First-principles data

gas-phase reaction SnCl3(OH) → SnCl2(OH) + Cl
functional: ωB97M-V//PBE0-D3(BJ)
bond strength as the dissociation enthalpy at T = 298 K: 353.1 kJ mol⁻¹
ΔrG (298 K, 1 bar): 313 kJ mol⁻¹
ΔrG (500 K, 1 bar): 285 kJ mol⁻¹
ΔrG (700 K, 1 bar): 256 kJ mol⁻¹